crystal; space group; case; method; volume [Å³/atom]
FeCoSi2; C2/m; -; optPBE-vdW; 10.8
ScSnTe; P4/nmm; (001) in-plane biaxial strain of -0.5%; LDA; 23.2
PdRh2Ga3; P4/mmm; -; r²SCAN; 13.9
Hg₆SeTe₅; Pmm2; -; PBEsol; 33.5
GaBr2I; P-1; at 2 GPa; r²SCAN+D3(BJ); 30.9
Mg3CdTe4; P-4m2; -; PBEsol; 33.5
Cu₃Mg₂S₄Te; R3m; -3% axial strain in the [0001] direction; PET-OMat-S (machine-learned potential); 21.0
CrV₈W₃; C2/m; -; HSE12s; 13.6
Ga₄Hf₅Mo₂Ti; Cm; -; r²SCAN; 17.7
cadmium gallate; P4̄2m; -; SevenNet-l3i5 (machine-learned potential); 14.7
Cd₃STe₂; Imm2; (001) in-plane biaxial strain of -2%; HSE06; 31.3
Ga4BP4Sb; R3m; at 9 GPa; LDA; 17.8
HfMo₂N; Cmmm; -; r²SCAN-L; 14.6
Al₂Pd; Fm3̄m; -; PBEsol; 17.0
MoTa₃W₄; Pmm2; -; PET-OMAD-S (machine-learned potential); 16.6
NiAs-type barium oxide; -; -; rigid-ion Morse (force field); 20.9